DFT results

PET-OMAD-S (machine-learned potential) predicts that Ba2La2TeS3 (space group Cm) has a VRH shear modulus G of 25.03 GPa, a VRH Young's modulus of 65.37 GPa, a highest Γ-point phonon frequency of the simulation cell of 221.5 cm^-1, an excess enthalpy over a mechanical mixture of R-3m BaLaTe2 and R-3m BaLaS2 of 23.36 meV/atom, a ν (Hill average) of 0.306 and a longitudinal acoustic velocity (polycrystalline average) of 4.055 km/s. LDA gives indium phosphate (space group F-43m) a VRH shear modulus G of 11.68 GPa, a VRH Young's modulus of 33.74 GPa, an elastic stiffness c11 of 109.2 GPa, an elastic stiffness c12 of 98.39 GPa and an elastic stiffness c44 of 19.46 GPa. PET-OMat-S (machine-learned potential) predicts that NiAlGa (space group Amm2) has a VRH shear modulus G of 54.80 GPa, a VRH Young's modulus of 140.1 GPa, a ν (Hill average) of 0.278, a longitudinal acoustic velocity (polycrystalline average) of 5.622 km/s, a speed of sound (shear waves, polycrystal) of 3.117 km/s and an elastic Debye temperature θ_D of 416.9 K. SevenNet-0 (machine-learned potential) gives Ag3TeF (space group R3) a VRH shear modulus G of 3.50 GPa, a VRH Young's modulus of 9.88 GPa, an elastic stiffness c11 of 48.38 GPa, an elastic stiffness c12 of 41.78 GPa, an elastic stiffness c13 of 17.29 GPa and an elastic stiffness c33 of 10.10 GPa. PET-OMAD-S (machine-learned potential) predicts that ZrHf2B6 (space group P6/mmm) has a VRH shear modulus G of 207.5 GPa, a VRH Young's modulus of 477.8 GPa, an elastic stiffness c11 of 536.1 GPa, an elastic stiffness c12 of 52.38 GPa, an elastic stiffness c13 of 130.3 GPa and an elastic stiffness c33 of 367.4 GPa. PET-OMAD-S (machine-learned potential) gives fcc Y (space group Fm-3m) a VRH shear modulus G of 23.21 GPa, a VRH Young's modulus of 57.48 GPa, an elastic stiffness c11 of 57.34 GPa, an elastic stiffness c12 of 26.26 GPa, an elastic stiffness c44 of 30.37 GPa and a highest Γ-point phonon frequency of the simulation cell of 129.2 cm^-1. As measured, Y (P63/mmc) has a shear modulus of 25 GPa (polycrystal, 298 K). As measured, Y (hexagonal, P63/mmc) has a Young's modulus of 63.5 GPa. PET-MAD-S 1.6 (machine-learned potential) gives Sn2Pb3Si3 (space group Cmm2) a VRH shear modulus G of 19.66 GPa, a VRH Young's modulus of 51.81 GPa, a ν (Hill average) of 0.318, a longitudinal acoustic velocity (polycrystalline average) of 3.417 km/s, a speed of sound (shear waves, polycrystal) of 1.766 km/s and an elastic Debye temperature θ_D of 187.2 K. PET-OMat-S (machine-learned potential) predicts that HfNbZn6 (space group P4/mmm) has a VRH shear modulus G of 47.91 GPa, a VRH Young's modulus of 124.5 GPa, an elastic stiffness c11 of 134.8 GPa, an elastic stiffness c12 of 91.61 GPa, an elastic stiffness c13 of 83.39 GPa and an elastic stiffness c33 of 143.5 GPa. PET-OMat-S (machine-learned potential) predicts that Ti3Co2Cu (space group P4/mmm) has a VRH shear modulus G of 40.56 GPa, a VRH Young's modulus of 111.1 GPa, an elastic stiffness c11 of 174.9 GPa, an elastic stiffness c12 of 123.9 GPa, an elastic stiffness c13 of 126.0 GPa and an elastic stiffness c33 of 180.2 GPa. PET-MAD-S 1.6 (machine-learned potential) predicts that In4Al2N5P (space group P3m1) has a VRH shear modulus G of 53.82 GPa, a VRH Young's modulus of 142.2 GPa, an elastic stiffness c11 of 205.3 GPa, an elastic stiffness c12 of 95.44 GPa, an elastic stiffness c13 of 87.42 GPa and an elastic stiffness c33 of 244.1 GPa. MACE-MPA-0 (machine-learned potential) predicts that CdZn6Se7 (space group R3m) has a VRH shear modulus G of 22.95 GPa, a VRH Young's modulus of 60.29 GPa, an elastic stiffness c11 of 90.75 GPa, an elastic stiffness c12 of 37.44 GPa, an elastic stiffness c13 of 31.51 GPa and an elastic stiffness c33 of 102.4 GPa. PET-MAD-S 1.6 (machine-learned potential) gives Pd2Cl3F5 (space group Cm) a VRH shear modulus G of 19.55 GPa, a VRH Young's modulus of 51.04 GPa, a highest Γ-point phonon frequency of the simulation cell of 619.6 cm^-1, an excess enthalpy over a mechanical mixture of I41md PdF4 and I41md PdCl4 of 7.628 meV/atom, a ν (Hill average) of 0.305 and a longitudinal acoustic velocity (polycrystalline average) of 4.049 km/s. SevenNet-l3i5 (machine-learned potential) gives Fe7Ni (space group R-3m) a VRH shear modulus G of 63.70 GPa, a VRH Young's modulus of 168.0 GPa, an elastic stiffness c11 of 255.3 GPa, an elastic stiffness c12 of 104.4 GPa, an elastic stiffness c13 of 82.97 GPa and an elastic stiffness c33 of 341.2 GPa. PET-OMat-S (machine-learned potential) predicts that Hf2CrN (space group Immm) has a VRH shear modulus G of 63.02 GPa, a VRH Young's modulus of 165.6 GPa, a ν (Hill average) of 0.314, a longitudinal acoustic velocity (polycrystalline average) of 4.501 km/s, a speed of sound (shear waves, polycrystal) of 2.346 km/s and an elastic Debye temperature θ_D of 314.6 K. MACE-MPA-0+D3(BJ) (machine-learned potential) predicts that Hf2ZrS3Se3 (space group P3m1) has a VRH shear modulus G of 23.96 GPa, a VRH Young's modulus of 57.92 GPa, an elastic stiffness c11 of 128.3 GPa, an elastic stiffness c12 of 21.55 GPa, an elastic stiffness c13 of 5.83 GPa and an elastic stiffness c33 of 35.23 GPa. r²SCAN gives barium sulfite (space group P2_1/m) a VRH shear modulus G of 29.03 GPa, a VRH Young's modulus of 74.24 GPa, a ν (Hill average) of 0.279, a longitudinal acoustic velocity (polycrystalline average) of 4.622 km/s and a speed of sound (shear waves, polycrystal) of 2.561 km/s. PET-OMAD-S (machine-learned potential) gives WNbGeSi3 (space group P4/mmm) a VRH shear modulus G of 131.2 GPa, a VRH Young's modulus of 316.7 GPa, an elastic stiffness c11 of 302.2 GPa, an elastic stiffness c12 of 125.3 GPa, an elastic stiffness c13 of 96.15 GPa and an elastic stiffness c33 of 383.1 GPa. PET-OMAD-S (machine-learned potential) predicts that BaSrPd4Sn4 (space group P-1) has a VRH shear modulus G of 14.27 GPa, a VRH Young's modulus of 39.78 GPa, a highest Γ-point phonon frequency of the simulation cell of 187.3 cm^-1, an excess enthalpy over a mechanical mixture of C2/m BaPd2Sn2 and C2/m SrPd2Sn2 of 0.696 meV/atom, a ν (Hill average) of 0.394 and a longitudinal acoustic velocity (polycrystalline average) of 3.228 km/s. PET-MAD-S 1.6+D3(BJ) (machine-learned potential) predicts that In2Ga2S3Se (space group P3m1) has a VRH shear modulus G of 18.59 GPa, a VRH Young's modulus of 47.07 GPa, an elastic stiffness c11 of 90.86 GPa, an elastic stiffness c12 of 29.93 GPa, an elastic stiffness c13 of 11.65 GPa and an elastic stiffness c33 of 41.98 GPa. PET-OMat-S (machine-learned potential) gives In6Al2N5As3 (space group Cm) a VRH shear modulus G of 35.47 GPa, a VRH Young's modulus of 93.95 GPa, a ν (Hill average) of 0.325, a longitudinal acoustic velocity (polycrystalline average) of 4.843 km/s, a speed of sound (shear waves, polycrystal) of 2.468 km/s and an elastic Debye temperature θ_D of 311.3 K. GFN1-xTB (tight binding) gives Ga6AlN7 (space group I-4m2) a VRH shear modulus G of 54.06 GPa, a VRH Young's modulus of 136.9 GPa, an elastic stiffness c11 of 179.8 GPa, an elastic stiffness c12 of 40.93 GPa, an elastic stiffness c13 of 72.83 GPa and an elastic stiffness c33 of 147.2 GPa. GGA-PBEsol predicts that Cd4ZnSe2Te3 (space group R3m) has a VRH shear modulus G of 15.90 GPa, a VRH Young's modulus of 42.82 GPa, an elastic stiffness c11 of 71.28 GPa, an elastic stiffness c12 of 34.69 GPa and an elastic stiffness c13 of 31.73 GPa. PET-OMAD-S (machine-learned potential) predicts that Ga2SeI4 (space group I4/mmm) has a VRH shear modulus G of 8.68 GPa, a VRH Young's modulus of 22.36 GPa, an elastic stiffness c11 of 46.93 GPa, an elastic stiffness c12 of 8.64 GPa, an elastic stiffness c13 of 4.66 GPa and an elastic stiffness c33 of 32.13 GPa. PET-OMAD-S+D3(BJ) (machine-learned potential) predicts that Cu4Zr2Se3S3 (space group Cm) has a VRH shear modulus G of 25.79 GPa, a VRH Young's modulus of 68.07 GPa, a highest Γ-point phonon frequency of the simulation cell of 363.0 cm^-1, an excess enthalpy over a mechanical mixture of C2/m Cu2ZrS3 and C2/m Cu2ZrSe3 of 11.59 meV/atom, a ν (Hill average) of 0.320 and a longitudinal acoustic velocity (polycrystalline average) of 4.072 km/s.